{"compound": "IrRhSiZn(110)", "space_group": "F-43m", "system": "6.3 Å thick", "method": "HSEsol", "work function φ [eV]": 5.01}
{"compound": "La3P2S", "space_group": "P-3m1", "system": "neutral P-on-S antisite, 54-atom cell", "method": "HSE", "electronic DOS in a window of about ±0.4 eV centered on the Fermi energy [states/eV per atom]": 0.226}
{"compound": "CoSTe", "system": "Se_S in a sheet, sublattice concentration 1/12", "method": "GGA-PBEsol", "calculated E_LUMO − E_HOMO [eV]": 0.000}
{"compound": "MgFe3O4", "space_group": "Pm-3m", "method": "mBEEF", "formation energy per atom [eV atom⁻¹]": -1.61}
{"compound": "Mo2RhNi", "space_group": "Pmmm", "system": "(110) surface, 8.8 Å film", "method": "HISS", "work function φ [eV]": 4.81}
{"compound": "I6Li2Te", "space_group": "R-3", "system": "two-dimensional crystal, 1 ML", "method": "r2SCAN+rVV10+SOC", "calculated minimum direct band gap [eV]": 1.962}
{"compound": "Ba4Bi3KO", "space_group": "I4/mcm", "system": "neutral V_Ba (site 2 of 2), 36-atom supercell", "method": "r2SCAN+rVV10", "total spin magnetic moment of the cell [μ_B]": 2, "maximum local spin moment [μ_B]": 0.177}
{"compound": "Sc3Ru2Ga", "space_group": "P4/mmm", "method": "HSE", "calculated bandgap energy [eV]": 0.00}
{"compound": "AsClTe", "system": "neutral V_Te in a sheet, 36-atom supercell", "method": "HSE", "remark": "doubtful", "E_vac − E_CBM [eV]": 4.77}
{"compound": "CoInSc3", "space_group": "P6_3/mmc", "system": "Ni_Co, sublattice concentration 1/6", "method": "HSE", "electronic DOS in a window of about ±0.4 eV centered on the Fermi energy [states/eV per atom]": 0.578}
{"compound": "AgCu2PSe4", "space_group": "I-42m", "method": "HSE", "calculated minimum direct band gap [eV]": 1.293}
{"compound": "enargite-type copper(I) tetrathiophosphate", "system": "Al_P, sublattice concentration 1/4", "method": "MACE-MPA-0 (machine-learned potential)", "energy of substitution [eV]": -2.10}
{"compound": "Mo7Ni", "space_group": "Im-3m", "system": "neutral V_Mo (next to 8 Mo), 32-atom supercell", "method": "r²SCAN", "average outward relaxation of the first-neighbor shell around the defect [angstrom]": -0.033, "maximum host-atom displacement [angstrom]": 0.040}
{"compound": "Rb4HfTe4", "space_group": "I-42m", "system": "(110) surface, 20.9 Å film", "method": "GGA-PBEsol", "surface energy σ [J m⁻²]": 0.20}
{"compound": "NdN", "space_group": "Fm-3m", "system": "(110) surface, 8.8 Å film", "method": "GGA-PBEsol", "average nearest-neighbor distance [angstrom]": 2.321, "distance between the top and bottom atomic planes of the slab [angstrom]": 6.942, "minimum nearest-neighbour distance [angstrom]": 2.245}
{"compound": "CaCo4Ge4La(101)", "space_group": "P4/mmm", "system": "7.4 Å thick", "method": "r²SCAN", "electronic DOS in a window of about ±0.2 eV centered on the Fermi energy [states/eV per atom]": 0.592}